A (110) film of CoFe (about 8 Å thick, with Al for the outermost Fe) was studied in r2SCAN, where its calculated band gap E_g equals 0.0 eV.
Within vdW-DF-cx, BrCY in C2/m is found to have a calculated band gap E_g of 0.0 eV. As measured, it has a band gap of 0 eV (a metal, no gap).
the As2GaIn (11-20) surface in P3m1 (film 4.2 angstroms in thickness) was studied in HSE03, where its calculated band gap E_g equals 2.2 eV. In the lab, Ga0.5In0.5As (alloy, F-43m) shows a band gap of 0.72 eV (polycrystal, 300 K, direct, n = 5e16 to 2.5e18 cm-3, photoconductivity).
Within PBE, the Al2CTe (11-20) surface in R3m (film 7.3 angstroms in thickness) is found to have a calculated band gap E_g of 0.8 eV.
Within PBE, the KSb2 (010) surface in C2/m (film 6.3 angstroms in thickness) (remark: doubtful: the gap is so narrow that the bands may be crossed or inverted) is found to have a calculated band gap E_g of 0.1 eV.
Within B3LYP, Al2AsP in Cm is found to have a calculated band gap E_g of 2.7 eV.
GeO4Sn in P2 was studied in HSE06@PBE, where its calculated band gap E_g equals 3.8 eV.
Within PBEsol, an isolated sheet of NbS2Se2W in Pm (1-layer slab) is found to have a calculated band gap E_g of 0.0 eV.